Simulation summary

RPBE ΔSCF on r2SCAN+rVV10 geometries predicts that a surface Rh atom (bonded to H and 9 Rh, and to S of the adsorbate; 0.1 Å above the adsorbate-free surface's top heavy atom) beside reacted BuSH (split into C4H9S (on Rh) and H (on Rh)) on bare Rh(111) (coverage 1.01 per nm²) (remark: its lab check passed, but had no case like this; other products may be lower) has a BE(Rh 3d5/2) relative to the Fermi edge with single-line experimental calibration of 307.11 eV and a binding energy offset of the rhodium 3d5/2 photoemission peak from the substrate's own peak of -0.11 eV.